DFT results

1. hexagonal Cu2Sc3Mg3 [P-62m]: DFT-PBEsol lowest optical phonon at the zone centre (negative if imaginary) 70.51 cm⁻¹
2. orthorhombic hydrogen chloride (HCl) [Cmc21], at 1 GPa: r2SCAN+D3(BJ) lowest optical phonon at the zone centre (negative if imaginary) 81.47 cm⁻¹
3. BaHgO2 [P63/mmc]: DFT-PBEsol lowest optical phonon at the zone centre (negative if imaginary) 21.07 cm⁻¹, mean electronic relative permittivity 3.690, long-wavelength refractive index (mean over directions) 1.921
4. monoclinic ZnNiNa2O4 [P2/m], -1.2% [100] uniaxial strain: DFT-HSE06 lowest optical phonon at the zone centre (negative if imaginary) 138.6 cm⁻¹
5. tetragonal RuTa3 [P4/mmm]: PET-OMat-S (machine-learned potential) lowest optical phonon at the zone centre (negative if imaginary) 111.0 cm⁻¹
6. rhombohedral Hg5SSeTe3 [R3m], -1% [0001] uniaxial strain: DFT-r2SCAN lowest optical phonon at the zone centre (negative if imaginary) 12.36 cm⁻¹
7. orthorhombic GeS [Pnma]: DFT (LDA) (remark: doubtful: it relaxed to a cell whose proportions differ from the given one's by over 8%) lowest optical phonon at the zone centre (negative if imaginary) 55.58 cm⁻¹
8. rhombohedral Al2In2PSb3 [R3m], (0001) biaxial strain, ε = -1%: DFT-PBEsol lowest optical phonon at the zone centre (negative if imaginary) 27.12 cm⁻¹